Relaxed structures from a DFT study of a Si dangling bond (backed by three Si) near the interface of HfO2 on Si(001)

They can include metastable forms and reference structures, such as a clean host or a free molecule. Learned potentials proposed many of the starting structures, and made any amorphous part.

A reaction's end (H6Hf39O91Si104), relaxed in r2SCAN:
240
Lattice="10.8885 0 0 0 10.8885 0 -0.3885 -0.5417 31.6355" pbc="T T T"
O 1.339 9.352 0.151
O 1.206 4.154 0.259
Si 7.645 8.375 0.374
Si 0.165 10.477 0.402
Si 5.366 10.705 0.42
Si 2.406 3.065 0.545
Si 10.874 5.184 0.647
Si 7.457 3.175 0.726
Si 5.838 4.968 0.72
Si 2.4 8.219 0.678
Si 1.239 1.309 1.678
Si 9.332 9.471 1.688
Si 6.546 1.331 1.831
Si 9.315 4.018 1.921
Si 3.983 4.1 1.92
Si 6.706 6.79 1.889
Si 3.938 9.496 1.872
Si 1.149 6.744 1.958
Si 8.024 -0.022 3.102
Si 10.737 2.6 3.145
Si 2.564 0.014 3.17
Si 5.295 8.123 3.221
Si 10.64 8.149 3.193
Si 5.231 2.655 3.274
Si 2.598 5.442 3.263
Si 8.066 5.469 3.288
Si 9.367 1.299 4.536
Si 1.206 4.015 4.525
Si 1.17 9.521 4.512
Si 6.68 9.514 4.521
Si 3.89 1.314 4.621
Si 6.642 4.061 4.565
Si 3.926 6.803 4.615
Si 9.398 6.802 4.648
Si 5.309 -0.042 5.913
Si 10.715 -0.038 5.917
Si 2.543 2.695 5.947
Si 8.021 2.689 5.899
Si 5.285 5.416 5.944
Si 10.776 5.399 5.923
Si 2.535 8.17 5.911
Si 8.005 8.168 5.939
Si 1.18 1.33 7.282
Si 6.659 1.332 7.282
Si 3.92 4.056 7.307
Si 9.386 4.051 7.261
Si 1.222 6.776 7.299
Si 6.651 6.795 7.281
Si 3.927 9.501 7.266
Si 9.37 9.505 7.31
Si 2.572 -0.02 8.612
Si 10.731 2.702 8.64
Si 8.034 5.429 8.606
Si 5.273 8.136 8.634
Si 8.01 -0.021 8.67
Si 5.298 2.69 8.652
Si 2.578 5.425 8.679
Si 10.734 8.133 8.655
Si 3.907 1.329 10.001
Si 9.384 1.355 10.012
Si 1.2 4.048 10.023
Si 6.681 4.085 9.972
Si 3.958 6.778 10.034
Si 9.376 6.76 10.012
Si 1.238 9.505 9.983
Si 6.616 9.496 10.008
Si -0.098 0.002 11.333
Si 8.04 2.756 11.346
Si 7.965 8.098 11.342
Si 5.245 -0.03 11.374
Si 2.567 2.688 11.385
Si 5.328 5.397 11.377
Si 10.745 5.414 11.393
Si 2.591 8.157 11.361
Si 6.601 1.431 12.625
Si 9.38 9.498 12.564
Si 3.959 4.034 12.733
Si 1.272 6.768 12.711
Si 1.229 1.338 12.788
Si 9.393 4.069 12.79
Si 6.652 6.737 12.793
Si 3.901 9.5 12.79
Si 8.025 0.055 13.793
Si 10.707 8.138 13.923
Si 5.285 2.685 14.147
Si 2.671 5.424 14.102
Si 5.251 8.092 14.127
Si 2.551 -0.027 14.199
Si -0.082 2.749 14.165
Si 8.021 5.383 14.198
Si 6.728 9.593 15.132
Si 9.27 1.35 15.279
Si 9.517 6.762 15.397
Si 1.122 9.393 15.389
Si 1.339 4.121 15.54
Si 3.986 1.283 15.598
Si 6.617 4.038 15.596
Si 3.951 6.749 15.628
Si 8.183 8.354 16.401
Si 10.359 -0.262 16.513
Si 0.408 5.945 16.723
Si 5.636 -0.021 16.752
Si 7.726 2.324 16.764
Si 2.136 7.714 16.807
Si 2.941 2.976 16.903
Si 5.171 5.221 17.093
O 9.213 9.516 17.188
O 6.698 1.128 17.308
O 7.093 7.643 17.34
O 4.061 4.036 17.58
O 2.633 9.208 17.753
O 10.649 0.439 17.994
H 8.431 2.867 17.953
H 1.793 9.614 18.033
O 5.219 9.874 18.013
H 2.386 6.902 18.136
O 0.005 5.474 18.232
O 2.376 2.359 18.32
O 5.762 5.786 18.526
H 3.323 7.436 18.825
Hf 6.082 8.034 19.002
Hf 9.271 10.268 19.287
O 7.77 9.007 19.43
Hf 0.98 1.46 19.469
O 3.92 7.792 19.569
Hf 3.668 10.043 19.607
O 1.614 10.382 19.647
O 10.566 2.89 19.797
O 8.079 0.903 19.862
O 4.33 1.056 19.876
O 8.584 6.198 19.854
O 5.965 3.02 20.027
Hf 10.119 4.911 19.956
Hf 3.944 3.164 20.207
O 10.142 8.776 20.298
Hf 6.816 4.984 20.434
O 2.472 4.545 20.516
O 8.492 3.814 20.63
O 5.438 9.68 20.581
O 10.45 0.426 20.787
Hf 6.247 0.859 20.752
O 6.53 7.163 20.757
O 2.087 1.976 21.082
O 4.807 5.054 21.066
Hf 8.405 7.872 21.185
Hf 3.279 6.532 21.25
Hf 9.179 2.045 21.364
Hf 0.86 9.598 21.489
O 0.348 5.295 21.556
O 1.511 7.656 21.608
O 2.971 10.067 21.599
O 7.564 9.926 21.893
O 7.284 1.94 22.153
O 4.071 2.849 22.247
Hf 1.626 3.784 22.296
O 4.403 7.647 22.313
O 9.131 6.352 22.427
O 6.896 4.959 22.488
O 5.238 0.444 22.622
O -0.253 2.827 22.57
Hf 3.195 0.85 22.74
Hf 5.675 9.105 22.734
O 10.143 8.74 22.845
O 3.03 5.392 22.971
Hf 0.146 6.771 23.026
Hf 5.042 4.489 23.243
O 7.407 7.977 23.25
O 1.063 -0.249 23.264
O 9.177 0.781 23.417
O 2.02 2.246 23.681
Hf 8.589 9.757 23.728
Hf 7.824 6.017 24.018
Hf 0.187 1.47 24.096
Hf 6.797 1.481 24.074
O 0.85 5.035 24.075
O 6.084 3.264 24.396
O 1.64 7.711 24.367
O 3.292 -0.263 24.485
O 5.709 5.992 24.515
O 6.643 10.355 24.45
O 4.949 8.585 24.744
O 9.927 6.662 24.852
Hf 2.613 5.959 24.988
O 3.68 4.208 25.122
O 8.541 4.431 25.212
Hf 1.656 9.566 25.283
O 0.236 2.853 25.545
O 5.103 1.361 25.555
O 8.853 9.618 25.709
O 0.715 0.393 25.798
O 7.984 1.504 25.77
Hf 10.5 4.799 25.779
O 7.636 7.05 25.844
Hf 4.792 10.285 25.874
Hf 5.658 7.261 26.099
Hf 4.348 2.96 26.47
O 3.648 6.824 26.509
O 1.402 5.638 26.57
Hf 9.396 7.772 26.582
O 0.341 8.702 26.739
Hf 7.771 3.288 26.826
O 3.06 9.49 26.783
O 5.911 4.175 26.903
O 6.216 9.203 27.047
Hf 7.999 -0.13 27.316
Hf 0.458 1.824 27.37
O 2.475 2.694 27.374
O 9.75 3.378 27.353
O 9.878 5.992 27.515
O 4.485 0.352 27.925
O 9.808 0.493 27.874
O 7.081 1.705 28.016
Hf 2.318 6.664 28.145
O 6.105 6.734 28.113
O 8.885 8.899 28.223
O 1.425 0.22 28.549
O 7.813 4.328 28.733
O 3.654 5.285 28.708
Hf -0.076 9.721 28.701
O 4.716 2.952 28.778
Hf 3.124 9.937 28.801
Hf 5.844 4.891 28.882
Hf 10.051 4.621 29.025
O 1.64 8.469 29.004
O 0.495 2.975 29.103
O 6.926 -0.44 29.188
Hf 2.467 3.625 29.187
O 1.173 5.371 29.198
O 4.378 8.451 29.242
Hf 6.363 8.479 29.182
Hf 5.628 1.17 29.286
O 7.494 7.352 30.482
O 10.207 10.243 30.522
O 4.428 -0.035 30.641
O 2.77 2.409 30.741
O 5.372 4.866 30.8
H 7.272 2.299 30.878
O 9.756 5.111 30.921
H 2.662 7.002 31.154
O 6.093 9.013 31.564

A reaction's end (H6Hf39O91Si104), relaxed in r2SCAN:
240
Lattice="10.8885 0 0 0 10.8885 0 -0.3885 -0.5417 31.6355" pbc="T T T"
O 1.336 9.362 0.156
O 1.193 4.159 0.27
Si 7.645 8.39 0.384
Si 0.161 10.487 0.396
Si 5.369 10.719 0.423
Si 2.405 3.082 0.539
Si 10.868 5.199 0.644
Si 7.449 3.189 0.728
Si 5.83 4.982 0.718
Si 2.397 8.229 0.68
Si 1.233 1.325 1.67
Si 9.329 9.488 1.692
Si 6.538 1.349 1.836
Si 9.304 4.037 1.919
Si 3.975 4.118 1.92
Si 6.696 6.805 1.89
Si 3.932 9.513 1.87
Si 1.139 6.759 1.959
Si 8.016 -0.005 3.103
Si 10.727 2.616 3.137
Si 2.553 0.029 3.164
Si 5.284 8.138 3.22
Si 10.63 8.165 3.194
Si 5.219 2.672 3.274
Si 2.587 5.457 3.262
Si 8.052 5.484 3.287
Si 9.355 1.319 4.533
Si 1.191 4.032 4.521
Si 1.157 9.54 4.508
Si 6.666 9.532 4.518
Si 3.873 1.332 4.616
Si 6.627 4.079 4.563
Si 3.911 6.822 4.613
Si 9.382 6.82 4.646
Si 5.29 -0.023 5.907
Si 10.7 -0.02 5.913
Si 2.525 2.713 5.942
Si 8.004 2.707 5.895
Si 5.269 5.434 5.94
Si 10.758 5.417 5.918
Si 2.517 8.188 5.907
Si 7.987 8.187 5.935
Si 1.161 1.351 7.278
Si 6.638 1.352 7.276
Si 3.9 4.075 7.301
Si 9.365 4.071 7.255
Si 1.201 6.797 7.293
Si 6.63 6.816 7.278
Si 3.905 9.522 7.26
Si 9.35 9.525 7.304
Si 2.549 0 8.608
Si 5.276 2.71 8.646
Si 10.708 2.723 8.634
Si 8.011 5.45 8.6
Si 5.248 8.158 8.627
Si 10.71 8.153 8.65
Si 7.988 -0.002 8.66
Si 2.556 5.445 8.67
Si 3.883 1.349 9.994
Si 9.357 1.377 10.002
Si 1.174 4.074 10.013
Si 6.656 4.108 9.966
Si 3.931 6.801 10.026
Si 9.349 6.782 10.007
Si 1.209 9.527 9.977
Si 6.591 9.519 9.997
Si -0.135 0.021 11.326
Si 8.014 2.778 11.337
Si 7.931 8.118 11.332
Si 5.226 -0.006 11.364
Si 2.539 2.714 11.371
Si 5.303 5.426 11.367
Si 10.715 5.435 11.388
Si 2.558 8.176 11.353
Si 6.576 1.458 12.618
Si 9.332 9.524 12.558
Si 3.933 4.06 12.712
Si 1.234 6.792 12.71
Si 1.188 1.371 12.769
Si 9.363 4.089 12.785
Si 6.623 6.762 12.791
Si 3.882 9.513 12.767
Si 7.987 0.081 13.8
Si 10.656 8.166 13.918
Si 2.547 0.021 14.146
Si 5.264 2.727 14.126
Si 2.644 5.439 14.086
Si 5.222 8.119 14.126
Si -0.125 2.764 14.166
Si 7.99 5.4 14.192
Si 6.678 9.635 15.142
Si 9.231 1.367 15.298
Si 1.073 9.499 15.327
Si 9.448 6.8 15.41
Si 1.317 4.123 15.527
Si 3.954 1.328 15.552
Si 6.582 4.07 15.596
Si 3.926 6.758 15.618
Si 8.101 8.384 16.427
Si 10.319 -0.243 16.546
Si 1.957 7.714 16.508
Si 5.553 0.026 16.744
Si 0.327 5.91 16.706
Si 7.673 2.345 16.778
Si 2.919 2.97 16.907
Si 5.135 5.233 17.117
O 9.182 9.518 17.184
O 6.631 1.159 17.312
O 6.968 7.69 17.317
O 4.062 4.008 17.549
H 2.164 8.322 17.858
O 10.621 0.433 18.016
H 8.378 2.887 17.968
O 5.017 9.943 17.96
O 2.377 2.323 18.311
O 0.082 5.451 18.26
O 5.746 5.779 18.535
H 2.537 7.029 18.597
H 1.694 5.713 18.873
O 2.552 6.16 19.033
Hf 6.004 8.024 19.058
Hf 9.267 10.228 19.305
O 7.763 8.976 19.409
Hf 1.02 1.388 19.492
O 1.685 10.278 19.544
O 3.982 7.99 19.587
Hf 3.696 10.01 19.712
O 10.584 2.828 19.796
O 8.588 6.132 19.818
O 8.11 0.89 19.881
O 4.375 1.06 19.958
O 6.012 3.016 20.039
Hf 10.105 4.841 19.999
Hf 3.975 3.111 20.25
O 10.153 8.727 20.283
Hf 6.833 4.949 20.445
O 2.444 4.357 20.605
O 5.538 9.74 20.614
O 8.516 3.771 20.698
O 10.498 0.361 20.79
Hf 6.284 0.861 20.79
O 6.55 7.13 20.76
O 4.798 5.032 21.034
O 2.093 1.85 21.128
Hf 3.304 6.542 21.096
Hf 8.421 7.854 21.177
Hf 9.222 1.987 21.398
O 0.357 5.266 21.546
Hf 0.881 9.558 21.482
O 1.523 7.63 21.6
O 2.973 10.042 21.646
O 7.649 9.881 21.885
O 7.326 1.921 22.2
O 4.095 2.825 22.281
O 4.418 7.651 22.268
Hf 1.654 3.757 22.358
O 9.139 6.317 22.403
O 6.888 4.935 22.491
O -0.218 2.796 22.588
O 5.268 0.425 22.662
Hf 5.695 9.058 22.729
Hf 3.224 0.83 22.764
O 10.163 8.702 22.823
O 3.048 5.425 22.934
Hf 0.163 6.751 23.003
Hf 5.021 4.508 23.232
O 1.067 -0.304 23.293
O 7.427 7.947 23.251
O 9.239 0.741 23.398
O 2.054 2.204 23.724
Hf 8.618 9.737 23.726
Hf 7.84 5.996 24.013
Hf 0.214 1.43 24.112
Hf 6.781 1.472 24.102
O 0.871 5.022 24.067
O 6.018 3.248 24.427
O 1.636 7.709 24.355
O 3.305 -0.292 24.506
O 5.731 5.98 24.516
O 6.696 10.341 24.466
O 4.978 8.568 24.743
O 9.939 6.642 24.837
Hf 2.629 5.982 24.951
O 3.667 4.219 25.087
O 8.555 4.41 25.209
Hf 1.668 9.551 25.281
O 0.25 2.836 25.547
O 5.114 1.325 25.572
O 8.899 9.603 25.713
O 0.737 0.374 25.82
O 8.009 1.505 25.761
Hf 10.521 4.785 25.771
O 7.66 7.029 25.843
Hf 4.803 10.255 25.887
Hf 5.684 7.241 26.1
Hf 4.383 2.978 26.412
O 1.417 5.644 26.546
O 3.669 6.816 26.491
Hf 9.418 7.756 26.577
Hf 7.795 3.283 26.836
O 0.367 8.674 26.753
O 3.076 9.46 26.797
O 5.933 4.183 26.899
O 6.243 9.184 27.05
Hf 8.02 -0.143 27.303
O 2.511 2.688 27.349
Hf 0.484 1.814 27.373
O 9.772 3.367 27.36
O 9.898 5.973 27.509
O 4.504 0.322 27.93
O 9.826 0.483 27.872
O 7.095 1.694 28.002
Hf 2.328 6.661 28.116
O 6.127 6.726 28.116
O 8.903 8.882 28.22
O 1.443 0.209 28.56
O 7.827 4.316 28.739
O 3.674 5.289 28.685
Hf -0.06 9.708 28.698
O 4.735 2.947 28.773
Hf 3.138 9.921 28.807
Hf 5.859 4.884 28.881
Hf 10.086 4.613 29.022
O 1.657 8.455 29.015
O 0.532 2.968 29.099
O 6.95 -0.444 29.185
Hf 2.508 3.62 29.159
O 1.198 5.362 29.182
Hf 6.387 8.476 29.176
Hf 5.643 1.161 29.271
O 4.408 8.453 29.262
O 7.503 7.361 30.498
O 10.205 10.241 30.516
O 4.439 -0.021 30.647
O 2.781 2.432 30.745
O 5.365 4.873 30.798
H 7.272 2.309 30.884
O 9.766 5.124 30.912
H 2.661 7.004 31.164
O 6.102 9.031 31.585

A reaction's end (H6Hf39O91Si104), relaxed in r2SCAN:
240
Lattice="10.8885 0 0 0 10.8885 0 -0.3885 -0.5417 31.6355" pbc="T T T"
O 1.339 9.361 0.155
O 1.199 4.156 0.27
Si 7.646 8.385 0.382
Si 0.165 10.485 0.398
Si 5.366 10.712 0.425
Si 2.408 3.076 0.543
Si 10.873 5.194 0.646
Si 7.454 3.184 0.729
Si 5.836 4.977 0.72
Si 2.399 8.226 0.68
Si 1.238 1.32 1.675
Si 9.332 9.484 1.69
Si 6.542 1.343 1.834
Si 9.31 4.032 1.921
Si 3.98 4.113 1.921
Si 6.702 6.8 1.892
Si 3.934 9.507 1.874
Si 1.145 6.755 1.959
Si 8.021 -0.01 3.102
Si 10.733 2.612 3.141
Si 2.558 0.025 3.168
Si 5.29 8.133 3.221
Si 10.635 8.161 3.193
Si 5.226 2.667 3.274
Si 2.593 5.454 3.263
Si 8.06 5.48 3.289
Si 9.36 1.314 4.534
Si 1.198 4.028 4.522
Si 1.162 9.534 4.509
Si 6.673 9.527 4.519
Si 3.881 1.327 4.619
Si 6.635 4.073 4.564
Si 3.918 6.817 4.614
Si 9.39 6.815 4.648
Si 5.299 -0.028 5.91
Si 10.707 -0.025 5.913
Si 2.534 2.709 5.944
Si 8.012 2.702 5.896
Si 5.277 5.428 5.941
Si 10.768 5.413 5.921
Si 2.525 8.185 5.908
Si 7.995 8.182 5.936
Si 1.169 1.345 7.277
Si 6.648 1.347 7.278
Si 3.91 4.07 7.303
Si 9.374 4.066 7.256
Si 1.214 6.792 7.296
Si 6.639 6.81 7.278
Si 3.913 9.518 7.262
Si 9.358 9.521 7.305
Si 2.56 0 8.61
Si 5.286 2.705 8.648
Si 10.717 2.716 8.634
Si 8.021 5.445 8.601
Si 5.256 8.15 8.626
Si 10.721 8.15 8.648
Si 7.997 -0.006 8.665
Si 2.569 5.44 8.675
Si 3.894 1.349 10
Si 9.368 1.373 10.007
Si 1.186 4.064 10.012
Si 6.668 4.101 9.967
Si 3.948 6.793 10.032
Si 9.364 6.777 10.004
Si 1.219 9.525 9.975
Si 6.596 9.511 9.996
Si -0.119 0.021 11.329
Si 8.024 2.773 11.343
Si 7.943 8.112 11.325
Si 2.569 8.172 11.347
Si 5.233 -0.015 11.367
Si 2.554 2.717 11.381
Si 5.323 5.416 11.377
Si 10.729 5.425 11.382
Si 9.336 9.524 12.547
Si 6.583 1.451 12.621
Si 3.946 4.065 12.731
Si 1.247 6.785 12.697
Si 1.205 1.371 12.776
Si 9.374 4.091 12.787
Si 6.654 6.752 12.794
Si 3.882 9.509 12.77
Si 8.001 0.077 13.801
Si 10.649 8.14 13.886
Si 5.267 2.704 14.137
Si 2.658 5.461 14.101
Si 5.238 8.109 14.103
Si 2.543 0.008 14.164
Si -0.106 2.776 14.164
Si 8.025 5.403 14.218
Si 6.687 9.611 15.12
Si 9.258 1.368 15.287
Si 1.063 9.441 15.295
Si 9.517 6.792 15.437
Si 1.342 4.129 15.528
Si 3.968 1.298 15.581
Si 6.607 4.037 15.59
Si 3.984 6.764 15.631
Si 8.106 8.364 16.407
Si 10.306 -0.263 16.532
Si 2.082 7.774 16.577
Si 5.582 -0.024 16.755
Si 7.692 2.314 16.778
Si 0.436 5.924 16.759
Si 2.922 2.969 16.899
Si 5.171 5.202 17.104
O 9.096 9.578 17.162
O 6.653 1.123 17.305
O 6.991 7.644 17.304
O 4.043 4.031 17.56
H -0.105 8.039 17.883
O 2.411 8.772 17.905
O 10.627 0.388 18.014
H 8.387 2.858 17.971
O 5.098 9.874 17.984
O 2.354 2.336 18.298
O 0.068 5.42 18.252
H 1.624 9.229 18.266
O 5.784 5.73 18.529
H -0.157 7.98 18.627
Hf 6.013 7.969 19.035
Hf 9.223 10.241 19.317
O 7.75 8.948 19.412
Hf 0.989 1.413 19.479
O 3.988 7.784 19.625
Hf 3.658 9.897 19.646
O 1.617 10.317 19.627
O 10.558 2.835 19.775
O 8.601 6.146 19.843
O 8.063 0.881 19.868
O 4.301 1.002 19.915
O 5.963 2.978 20.021
Hf 10.125 4.854 19.97
Hf 3.939 3.125 20.216
Hf 6.83 4.935 20.442
O 10.1 8.769 20.379
O 2.484 4.528 20.501
O 5.474 9.68 20.599
O 8.502 3.769 20.655
O 10.458 0.394 20.792
Hf 6.216 0.848 20.76
O 6.535 7.098 20.76
O 2.082 1.958 21.081
O 4.821 5.024 21.059
Hf 3.343 6.575 21.155
Hf 8.377 7.841 21.198
Hf 9.188 2.001 21.389
Hf 0.858 9.577 21.52
O 0.346 5.269 21.551
O 1.518 7.636 21.584
O 2.967 10.028 21.619
O 7.61 9.878 21.89
O 7.287 1.91 22.17
O 4.072 2.835 22.247
Hf 1.658 3.795 22.296
O 9.145 6.347 22.43
O 4.423 7.622 22.361
O 6.909 4.93 22.497
O 5.238 0.426 22.637
O -0.237 2.817 22.563
Hf 3.195 0.832 22.736
Hf 5.682 9.086 22.753
O 3.044 5.393 22.949
O 10.199 8.738 22.917
Hf 0.167 6.759 23.017
Hf 5.032 4.498 23.23
O 1.093 -0.234 23.265
O 7.413 7.953 23.26
O 9.21 0.764 23.409
O 2.04 2.244 23.68
Hf 8.61 9.748 23.733
Hf 7.838 5.996 24.024
Hf 0.208 1.477 24.096
Hf 6.786 1.473 24.088
O 0.868 5.032 24.068
O 6.034 3.245 24.409
O 1.655 7.715 24.357
O 6.664 10.344 24.449
O 3.306 -0.275 24.493
O 5.729 5.975 24.521
O 4.968 8.574 24.762
O 9.942 6.645 24.854
Hf 2.632 5.971 24.959
O 3.678 4.214 25.108
O 8.556 4.411 25.214
Hf 1.664 9.563 25.28
O 0.26 2.853 25.549
O 5.118 1.334 25.576
O 8.862 9.606 25.718
O 0.725 0.388 25.798
O 7.995 1.499 25.767
Hf 10.522 4.796 25.778
O 7.655 7.03 25.851
Hf 4.797 10.267 25.891
Hf 5.678 7.243 26.102
Hf 4.377 2.971 26.435
O 3.667 6.817 26.5
O 1.42 5.644 26.554
Hf 9.412 7.762 26.58
O 0.354 8.696 26.741
Hf 7.795 3.278 26.836
O 3.063 9.477 26.791
O 5.936 4.175 26.903
O 6.236 9.191 27.056
Hf 8.013 -0.141 27.317
Hf 0.479 1.816 27.369
O 2.505 2.683 27.36
O 9.772 3.369 27.358
O 9.898 5.982 27.518
O 4.499 0.327 27.935
O 9.823 0.486 27.872
O 7.095 1.695 28.017
Hf 2.334 6.659 28.127
O 6.122 6.725 28.119
O 8.902 8.888 28.227
O 1.439 0.212 28.555
O 7.83 4.317 28.741
O 3.675 5.282 28.693
Hf -0.065 9.712 28.699
O 4.734 2.946 28.778
Hf 3.131 9.925 28.808
Hf 5.861 4.882 28.883
Hf 10.08 4.614 29.024
O 1.65 8.457 29.007
O 0.524 2.967 29.101
O 6.942 -0.447 29.196
Hf 2.499 3.618 29.169
O 1.197 5.361 29.189
Hf 6.374 8.474 29.18
Hf 5.639 1.161 29.281
O 4.392 8.445 29.253
O 7.5 7.358 30.494
O 10.209 10.247 30.519
O 4.431 -0.032 30.648
O 2.781 2.422 30.747
O 5.372 4.871 30.801
H 7.277 2.307 30.884
O 9.768 5.12 30.916
H 2.664 7.005 31.162
O 6.095 9.021 31.582

A reaction's end (H6Hf39O91Si104), relaxed in HSE06:
240
Lattice="10.8885 0 0 0 10.8885 0 -0.3885 -0.5417 31.6355" pbc="T T T"
O 1.343 9.371 0.186
O 1.187 4.154 0.307
Si 7.644 8.405 0.407
Si 0.167 10.493 0.407
Si 5.38 10.734 0.449
Si 2.403 3.086 0.563
Si 5.836 4.984 0.74
Si 10.868 5.201 0.66
Si 2.399 8.24 0.713
Si 7.451 3.197 0.772
Si 1.232 1.33 1.69
Si 9.333 9.498 1.707
Si 6.541 1.356 1.871
Si 9.306 4.05 1.944
Si 3.976 4.122 1.938
Si 6.694 6.814 1.905
Si 3.935 9.527 1.892
Si 1.138 6.764 1.976
Si 8.022 0 3.123
Si 2.552 0.038 3.182
Si 10.728 2.622 3.154
Si 5.284 8.145 3.236
Si 10.628 8.17 3.207
Si 5.216 2.679 3.294
Si 2.587 5.462 3.276
Si 8.05 5.495 3.303
Si 9.356 1.326 4.547
Si 1.192 4.037 4.532
Si 1.156 9.544 4.518
Si 6.668 9.537 4.53
Si 3.87 1.339 4.633
Si 6.626 4.087 4.574
Si 3.91 6.828 4.624
Si 9.38 6.828 4.66
Si 5.29 -0.02 5.915
Si 10.7 -0.016 5.921
Si 8.002 2.712 5.901
Si 5.267 5.439 5.948
Si 10.757 5.421 5.924
Si 2.515 8.193 5.913
Si 7.985 8.192 5.946
Si 2.523 2.719 5.954
Si 1.159 1.354 7.283
Si 6.637 1.357 7.279
Si 3.899 4.08 7.306
Si 9.363 4.075 7.258
Si 1.2 6.801 7.296
Si 6.628 6.819 7.283
Si 3.904 9.525 7.262
Si 9.349 9.53 7.309
Si 2.547 0.002 8.607
Si 5.273 2.713 8.646
Si 10.704 2.725 8.633
Si 8.009 5.452 8.599
Si 5.244 8.16 8.626
Si 10.707 8.155 8.649
Si 7.985 0.002 8.66
Si 2.553 5.448 8.671
Si 3.881 1.35 9.989
Si 9.353 1.38 9.999
Si 1.17 4.076 10.008
Si 6.653 4.111 9.961
Si 3.927 6.804 10.023
Si 9.347 6.783 10.003
Si 1.206 9.529 9.973
Si 6.586 9.522 9.992
Si -0.14 0.021 11.317
Si 8.011 2.78 11.329
Si 7.925 8.118 11.321
Si 2.553 8.177 11.346
Si 5.222 -0.006 11.356
Si 2.534 2.713 11.359
Si 5.299 5.427 11.358
Si 10.712 5.435 11.38
Si 9.325 9.523 12.543
Si 6.572 1.459 12.605
Si 3.926 4.059 12.695
Si 1.23 6.793 12.699
Si 1.184 1.371 12.756
Si 9.359 4.09 12.774
Si 6.62 6.763 12.777
Si 3.877 9.514 12.756
Si 7.98 0.077 13.783
Si 10.648 8.165 13.9
Si 2.541 0.02 14.131
Si 5.257 2.728 14.105
Si -0.13 2.762 14.149
Si 2.637 5.436 14.067
Si 5.218 8.118 14.109
Si 7.986 5.402 14.175
Si 6.67 9.634 15.127
Si 9.23 1.359 15.277
Si 1.066 9.493 15.305
Si 9.444 6.802 15.393
Si 3.949 1.331 15.528
Si 1.311 4.122 15.504
Si 6.574 4.071 15.569
Si 3.923 6.75 15.591
Si 8.096 8.388 16.411
Si 10.313 -0.249 16.533
Si 1.954 7.702 16.477
Si 5.543 0.03 16.723
Si 7.666 2.342 16.739
Si 0.322 5.905 16.684
Si 2.911 2.971 16.881
Si 5.13 5.231 17.093
O 9.176 9.518 17.171
O 6.623 1.163 17.272
O 6.966 7.706 17.308
O 4.05 4.014 17.507
H 2.165 8.325 17.818
H 8.368 2.879 17.932
O 5.006 9.962 17.947
O 10.62 0.42 18.002
O 0.075 5.454 18.238
O 2.364 2.317 18.276
O 5.739 5.775 18.509
H 2.552 7.05 18.596
H 1.655 5.767 18.849
O 2.516 6.189 19.037
Hf 6.006 8.02 19.051
Hf 9.266 10.224 19.296
O 7.767 8.967 19.412
Hf 1.024 1.386 19.475
O 1.691 10.283 19.536
O 3.985 7.994 19.573
Hf 3.703 10.015 19.709
O 10.586 2.823 19.788
O 8.594 6.122 19.829
O 8.11 0.877 19.888
O 4.377 1.063 19.972
Hf 10.108 4.832 19.984
O 6.009 3.011 20.061
Hf 3.977 3.113 20.273
O 10.148 8.733 20.286
Hf 6.837 4.943 20.456
O 2.453 4.373 20.612
O 5.539 9.74 20.607
O 8.522 3.764 20.689
O 6.554 7.116 20.743
O 10.504 0.362 20.771
Hf 6.284 0.857 20.8
O 4.802 5.032 21.04
O 2.101 1.867 21.109
Hf 3.302 6.543 21.092
Hf 8.417 7.848 21.174
Hf 9.225 1.982 21.39
O 0.347 5.261 21.541
Hf 0.877 9.558 21.476
O 1.518 7.63 21.602
O 2.965 10.048 21.636
O 7.637 9.872 21.893
O 7.336 1.905 22.211
O 4.089 2.829 22.291
O 4.419 7.654 22.258
Hf 1.648 3.763 22.355
O 9.137 6.324 22.413
O 6.889 4.928 22.498
O -0.217 2.789 22.581
O 5.262 0.424 22.663
Hf 5.692 9.056 22.734
Hf 3.215 0.828 22.758
O 10.163 8.703 22.823
O 3.048 5.434 22.933
Hf 0.158 6.752 23.001
Hf 5.017 4.516 23.236
O 7.423 7.942 23.248
O 1.077 -0.301 23.286
O 9.256 0.725 23.394
O 2.049 2.204 23.709
Hf 8.612 9.733 23.724
Hf 7.842 5.993 24.02
Hf 0.215 1.43 24.107
Hf 6.763 1.471 24.111
O 0.873 5.026 24.066
O 5.986 3.239 24.435
O 1.628 7.709 24.357
O 3.311 -0.298 24.502
O 5.743 5.975 24.522
O 6.692 10.34 24.46
O 4.985 8.559 24.748
O 9.938 6.632 24.841
Hf 2.622 5.987 24.949
O 3.666 4.231 25.082
O 8.557 4.405 25.222
Hf 1.67 9.554 25.274
O 0.249 2.831 25.546
O 5.112 1.315 25.587
O 8.89 9.593 25.712
O 0.745 0.377 25.811
O 7.995 1.5 25.764
Hf 10.522 4.78 25.774
O 7.664 7.026 25.846
Hf 4.805 10.245 25.887
Hf 5.69 7.234 26.109
Hf 4.391 2.986 26.396
O 1.42 5.643 26.544
O 3.669 6.81 26.492
Hf 9.426 7.752 26.575
O 0.363 8.685 26.747
O 3.078 9.46 26.79
Hf 7.808 3.275 26.855
O 5.943 4.165 26.914
O 6.238 9.167 27.052
Hf 8.034 -0.15 27.309
O 2.526 2.683 27.348
Hf 0.498 1.81 27.368
O 9.787 3.369 27.363
O 9.909 5.969 27.513
O 4.518 0.299 27.939
O 9.841 0.476 27.868
O 7.121 1.682 28.02
Hf 2.335 6.642 28.115
O 6.125 6.714 28.128
O 8.919 8.882 28.217
O 1.452 0.199 28.557
O 7.835 4.308 28.743
O 3.684 5.271 28.687
Hf -0.053 9.705 28.698
O 4.745 2.93 28.785
Hf 3.141 9.909 28.794
Hf 5.861 4.866 28.895
Hf 10.101 4.608 29.026
O 1.665 8.44 28.999
O 0.546 2.962 29.092
O 6.96 -0.46 29.178
Hf 2.52 3.604 29.165
O 1.213 5.345 29.184
Hf 6.385 8.468 29.18
Hf 5.656 1.144 29.272
O 4.413 8.459 29.279
O 7.495 7.378 30.522
O 10.227 10.236 30.524
O 4.472 -0.004 30.671
O 2.77 2.44 30.768
O 5.38 4.85 30.815
H 7.279 2.313 30.932
O 9.785 5.112 30.917
H 2.663 7.018 31.197
O 6.108 9.046 31.623
